gallium monophosphide (GaP), Os atom occupying a Ga lattice site, charge 0, spin 1/2, about C3v symmetry, nucleus: P with 4 Ga at 2.36 Å, 5.88 Å from the atom with the most spin, mean of 3 alike / hybrid DFT (HSE06) (remark: the isotropic part lacks core polarization) / isotropic component of the phosphorus-31 hyperfine tensor: 43.0 MHz / ³¹P dipolar HFC A_dip (A∥ = A_iso + 2A_dip): 3.38 MHz
indium monophosphide (InP), In-on-P antisite defect, charge 0, spin 1, about C3v symmetry, nucleus: P with 4 In at 2.56 to 2.57 Å, 4.19 Å from the atom with the most spin, mean of 6 alike / PBEsol on HSE06 geometries (remark: the isotropic part lacks core polarization; in a test radical the isotropic part was over 25% off the all-electron value) / isotropic component of the phosphorus-31 hyperfine tensor: 37.1 MHz / ³¹P dipolar HFC A_dip (A∥ = A_iso + 2A_dip): 11.9 MHz